{"compound": "Cd3Se2Te", "space_group": "P3m1", "system": "+2% biaxial strain in the (0001) plane", "method": "bond-order (force field)", "average volume per atom [Å3/atom]": 30.3}
{"compound": "Ni3SeO6", "space_group": "R3, no. 146", "system": "biaxially strained by +1% in the (10-10) plane", "method": "hybrid DFT (HSE06)", "remark": "not the ground state", "maximum local spin moment [μ_B]": 1.698}
{"compound": "Sn5Ge11", "space_group": "Pmm2, no. 25", "system": "biaxially strained by -1.5% in the (010) plane", "method": "DFT (r2SCAN)", "electronic DOS in a window of about ±0.4 eV centered on the Fermi energy [states/eV per atom]": 0.037}
{"compound": "In8As5Sb3", "space_group": "Pm, no. 6", "method": "DFT-PBE", "mean bond length between the As site and its 4 nearest neighbours [Å]": 2.713}
{"compound": "CoNi3GeSi3", "space_group": "Pm, no. 6", "method": "MACE-MPA-0 (machine-learned potential)", "average volume per atom [Å3/atom]": 12.3}
{"compound": "ZrSnS2Se2", "system": "sheet, +2% uniaxial strain along a shortest lattice vector, other dimensions held", "method": "DFT-PBEsol", "E_strained − E_unstrained [meV per atom]": 3.273, "σ2D (uniaxial, tensile positive) [N/m]": 1.322}
{"compound": "LiCuCl2", "space_group": "R-3m, no. 166", "system": "external pressure of 9 GPa", "method": "DFT (r2SCAN)", "ΔV/V [%]": -12.92}
{"compound": "FePdNi", "space_group": "Imm2", "system": "-3% uniaxial strain along [010]", "method": "MACE-MPA-0 (machine-learned potential)", "E_strained − E_unstrained [meV per atom]": 2.510, "stress along the uniaxial loading direction (positive for tension) [GPa]": -1.714}
{"compound": "HfSiO4", "space_group": "P-6m2", "method": "DFT-PBEsol", "remark": "doubtful", "harmonic mean of the directional hole effective masses [mₑ]": 2.038}
{"compound": "NaSb", "space_group": "P4/mmm, no. 123", "method": "MACE-MPA-0 (machine-learned potential)", "remark": "without LO-TO splitting", "highest phonon wavenumber at q = 0 (without LO–TO splitting) [1/cm]": 163}
{"compound": "YSb2BN4", "space_group": "Cm, no. 8", "system": "external pressure of 6 GPa", "method": "HSE06@PBE", "calculated minimum direct band gap [eV]": 1.145}
{"compound": "NaHMn2O5", "space_group": "Cm", "method": "SevenNet-0 (machine-learned potential)", "remark": "not the ground state", "Voigt–Reuss–Hill shear modulus [GPa]": 18.09, "modulus of elasticity (Hill average) [GPa]": 48.39, "Poisson's ratio νH in the Hill approximation": 0.338, "longitudinal sound speed in the polycrystalline material [km s⁻¹]": 4.666, "shear sound speed (polycrystalline) [km s⁻¹]": 2.311, "θD from the mean sound velocity [K]": 340.6}
{"compound": "TaMoCuAl5", "space_group": "P4/mmm, no. 123", "system": "biaxially strained by -3% in the (001) plane", "method": "DFT (r2SCAN)", "electronic DOS in a window of about ±0.2 eV centered on the Fermi energy [states/eV per atom]": 0.277, "E_strained − E_unstrained [meV per atom]": 32.93, "average in-plane stress (tensile positive) [GPa]": -12.51}
{"compound": "HfSi3O8", "space_group": "P3m1, no. 156", "system": "in the GeSi3O8 lattice", "method": "DFT (r2SCAN)", "effective mass of electrons [mₑ]": 0.69}
{"compound": "wurtzite GaAs", "space_group": "P63mc, no. 186", "system": "+3.6% axial strain in the [0001] direction", "method": "DFT-PBEsol", "E_strained − E_unstrained [meV per atom]": 12.24, "stress along the uniaxial loading direction (positive for tension) [GPa]": 4.830}
{"compound": "NiPSe3", "space_group": "R3, no. 146", "system": "+1.5% biaxial strain in (0001), no Poisson relaxation", "method": "rev-vdW-DF2", "remark": "doubtful: the gap is so narrow that the bands may be inverted", "harmonic mean of the directional hole effective masses [mₑ]": 0.875}